{"formula": "M-phase (P21/c) HfO2 (101) film with 8 layers of metal ions and vacuum on both sides", "case": "unpassivated", "xc": "r²SCAN+rVV10", "remark": "not checked against measurements", "E_surf (mean of both faces) [J m⁻²]": 2.12, "ΔE vs. bulk monoclinic (P21/c) [meV per cation]": 676.3, "magnitude of the vacuum potential step across the slab [eV]": 0.01}
{"formula": "a free-standing (110) film of 3 cation layers cut from non-polar orthorhombic (Pbcn) ZrO2", "case": "indexed on a 5.0 × 5.6 × 5.2 Å cell, bare", "xc": "r²SCAN on r²SCAN+rVV10 geometries", "remark": "not checked against measurements; the Pbcn crystal isn't quite a minimum; it may have no barrier to the lower form; only metastable", "E_surf (mean of both faces) [J m⁻²]": 1.46, "ΔE vs. bulk monoclinic (P21/c) [meV per cation]": 720.0, "magnitude of the vacuum potential step across the slab [eV]": 0.01}
{"formula": "polar o-phase (Pca21) Hf0.5Zr0.5O2 (011) film with 8 layers of metal ions and vacuum on both sides", "case": "polarization along c, alternating Hf and Zr planes, 1 F⁻ adsorbed on the positive surface and as many H⁺ on the negative surface per 37 Å² cell", "xc": "r²SCAN+rVV10", "remark": "not checked against measurements", "E_surf (mean of both faces, relative to the crystal and free HF at 0 K) [J m⁻²]": 1.27, "E_rel w.r.t. monoclinic P21/c bulk and HF(g) at 0 K [meV per cation]": 410.1, "bulk energy difference ΔE, parent phase minus monoclinic (P21/c) phase [meV per cation]": 38.7}
{"formula": "molybdenum(855) surface", "sg": "Im-3m", "case": "stepped surface with (211) terraces, unreconstructed", "xc": "DFT (PBEsol)", "remark": "not checked against measurements", "E_surf [J m⁻²]": 3.37, "observed": "Mo (bcc, Im-3m): mean surface energy = 2.2 J/m²"}
{"formula": "free-standing fluorite (Fm-3m) CeO2(110) slab with 8 cation layers", "case": "exchange of one O for 2 F on both faces, 2 per face per 42 Å² cell", "xc": "LDA on r²SCAN+rVV10 geometries", "remark": "not checked against measurements", "E_surf (mean of both faces, relative to the crystal and free HF and H2O at 0 K) [J m⁻²]": -0.18, "energy relative to the bulk cubic (fluorite, Fm-3m) phase and free HF and H2O at 0 K [meV per cation]": -58.9, "reaction energy relative to the bare film per O replaced by 2 F, consuming HF and releasing H2O (negative if favorable) [eV]": -1.979, "magnitude of the vacuum potential step across the slab [eV]": 0.00}
{"formula": "IrAl(100) surface", "sg": "Pm-3m", "case": "outer planes as cut: Ir/Al/Ir/Al at depths of 0.0/1.5/3.0/4.5 Å", "xc": "rev-vdW-DF2", "remark": "not checked against measurements", "E_surf (at mid-range chemical potentials) [J m⁻²]": 3.56, "E_surf (Al-poor limit) [J m⁻²]": 2.91, "E_surf (Al-rich limit) [J m⁻²]": 4.22}